DFT results

compound	symmetry	method	remark	formation enthalpy [eV per atom]
SrAuSi2	Cmcm	MS1	doubtful: it includes the strain energy of another functional's geometry	-0.4
Sr4Sb2S	I4/mmm	DFT-r2SCAN	-	-1.5
V3ZnN2	P6_3/mmc	DFT-HSE06	doubtful: it includes the strain energy of another functional's geometry	-0.8
Co6NbSi4	P-6m2	BEEF-vdW	doubtful: it includes the strain energy of another functional's geometry	-0.5
Ta6VCrMn8	I4/mmm	DFT (LDA)	doubtful: it includes the strain energy of another functional's geometry	-0.2
C12H8AgN5Te3	C2	DFT-r2SCAN	doubtful: it includes the strain energy of another functional's geometry	0.2
VAl2Fe	Cmme	RPA@PBEsol	doubtful: it includes the strain energy of another functional's geometry	-0.1
Rb2KCu3Bi2	R-3m	DFT-HSE06	-	-0.2
CaPb2S3	I4/mmm	DFT-PBEsol	-	-1.1
Sr2NiPt3Si4	P-4m2	DFT-PBEsol	-	-0.9
LaInHgTe3	Cmcm	PET-OMat-S (machine-learned potential)	-	-0.8
Cu4Al	I4/m	DFT-PBEsol	-	-0.2